DFT results

According to r2SCAN+rVV10, NaGaI2 in P4/mmm, No. 123 has a conduction-band effective mass of 0.28 m₀.
According to r²SCAN, CuH4P2O6 in P21/c, No. 14 has a conduction-band effective mass of 38.00 m₀.
According to r²SCAN, bandylite (Cu[B(OH)4]Cl) has a conduction-band effective mass of 33.00 m₀.
According to r2SCAN+rVV10, NbSbF10 in P-1, No. 2 has a conduction-band effective mass of 32.00 m₀.